DFT results

Crystal & Symmetry & System & lab value & Method & Formation energy [eV per atom] \\
\hline
Sn24TiGe7O40 & P1, No. 1 & - & - & r2SCANh & -1.51 \\
Sc4KS6 & Cmcm, No. 63 & - & - & r2SCAN+rVV10 & -2.11 \\
LuBi7Zn16V8O48 & P1 & - & - & HSEsol & -1.91 \\
In12Pt7La2 & P-6, No. 174 & - & - & r2SCAN+rVV10 & -0.71 \\
rock-salt titanium carbide & - & spin-paired calculation & TiC (Fm-3m): formation enthalpy -184.5 kJ/mol (298 K) & DFT (r2SCAN) & -0.98 \\
Y6Se3S2 & R-3m, No. 166 & - & - & DFT (r2SCAN) & -1.92 \\
fergusonite yttrium niobate & - & - & - & r2SCANh & -3.48 \\
Sc3BiS6 & Pnma, No. 62 & - & - & DFT (r2SCAN) & -1.72 \\
ZnSc32Sb31 & Im-3m, No. 229 & spin-paired calculation & - & DFT (r2SCAN) & -0.67 \\
Sr7Ag8CrAs8O32 & P1, No. 1 & - & - & hybrid DFT (HSE06) & -1.65 \\
Y2ScN3 & Immm & - & - & DFT (r2SCAN) & -1.98 \\
LaPdI & P-3m1 & - & - & r2SCAN+rVV10 & -1.25 \\
SnNi2Gd & P6_3/mmc, No. 194 & - & - & DFT (r2SCAN) & -0.47 \\
Ag3MgF6 & P21/c & - & - & hybrid DFT (HSE06) & -1.88 \\
Ba8Rh7SbF40 & P-1 & - & - & DFT (r2SCAN) & -2.87 \\
Ti5Zn4GeO16 & Cm, No. 8 & - & - & r2SCANh & -2.63 \\